Computed values

formula & symmetry & functional & remark & magnetization M [μB per atom] \\
\hline
monoclinic (HClO)(Cl$_2$) & P2$_1$ & r²SCAN+D4 & - & 0.0 \\
Sb2Te2S & R-3m & r²SCAN+D4 & - & 0.0 \\
CrS & Cmcm & r²SCAN+rVV10 & the magnetic order is undecided & 0.0 \\
Rb3NiO3 & Imm2 & r2SCAN & - & 0.0 \\